Simulation summary

* Y2ZnS4 [Pnma], (110) slab, 2 S termination above ZnS2, from the bulk band edges: r²SCAN ionization energy 6.66 eV
* La3CuGeS7 [P6_3], Vac_S, 6c site (0.11, 0.59, 0.73), most favorable growth conditions for this defect: r2SCAN with HSE06 band edges (remark: further charges may be stable) formation energy with the Fermi level at midgap 0.88 eV
* HgZn3Se4 [Pmn2_1]: r2SCAN+rVV10 with HSE06 band edges p-type pinning level above the valence band edge -0.39 eV, depth of the n-type pinning level below E_C 0.07 eV
* o-HfO2 [Pca2_1], Vac_Hf-H_i complex: PBE0 (remark: v_Hf–H_i(-5) may not be converged) ε(3-/5-) − E_v 5.60 eV
* Fe3Ge [Fm-3m], (111) surface, ending in half a plane of Ge over Fe: r²SCAN local moment on the iron atoms nearest the surface 3.02 μ_B
* cubic diamond (C), Cu_i: r2SCAN with HSE06 band edges ε(+/0) − E_v 3.31 eV, E_c − ε(+/0) 1.99 eV, ε(0/-) − E_v 4.66 eV, E_c − ε(0/-) 0.64 eV
* Mg4Nb2O9 [P-3c1], Vac_O, 6f site at (0.29, 0, 0.25): DD-RSH-CAM (remark: further charges may be stable) ε(2+/+) − E_v 4.24 eV, E_c − ε(2+/+) 2.59 eV, ε(+/0) − E_v 4.70 eV, E_c − ε(+/0) 2.13 eV
* Sc2NiAl8 [P4/mmm], (113) slab, 2 Al termination above ScAl: r²SCAN workfunction 4.44 eV
* Si, Se_Si-Se_Si complex: r²SCAN association energy (Se_Si^+ + Se_Si^+ ⇌ (Se_Si–Se_Si)^2+, positive means attraction) 1.47 eV, association energy (Se_Si^0 + Se_Si^+ ⇌ (Se_Si–Se_Si)^+, positive means attraction) 1.64 eV, association energy (Se_Si^0 + Se_Si^0 ⇌ (Se_Si–Se_Si)^0, positive means attraction) 1.56 eV
* ScGeSbO6 [P4_2nm], Vac_Ge: HSE06 (remark: further charges may be stable) ε(+/0) − E_v 0.61 eV, E_c − ε(+/0) 3.18 eV, ε(0/4-) − E_v 1.77 eV, E_c − ε(0/4-) 2.02 eV
* CoxZn1−xPtF6 (x = 0.25) [R-3], substitutionally disordered alloy: r2SCAN+U formation energy from the elements -1.95 eV atom⁻¹
* CuAu-I ordered InGaAs2 [P-4m2], In vacancy: r2SCAN+rVV10 with HSE06 band edges N_unpaired (q = -2) 1
* InAl3Sb4 [P-43m], Sb_i: r2SCAN+rVV10 with HSE06 band edges N_unpaired (q = +1) 0.00, N_unpaired (q = 0) 1, N_unpaired (q = -1) 0.00
* BaSixGe1−xO3 (x = 0.125) [P2_12_12_1], substitutionally disordered alloy: HSE06 calculated bandgap energy 5.51 eV
* PtSi [P4/nmm], (110) slab, PtSi termination above PtSi: r²SCAN γ_surf 0.73 J m⁻²
* pseudowollastonite (CaSiO3) [C2/c], H_i: DD-RSH-CAM ε(+/-) − E_v 6.16 eV, E_c − ε(+/-) 2.77 eV